1. SnWO$_{5}$ (Pmm2): r2SCAN d$_{max}$ from O to its first coordination shell 2.144 Å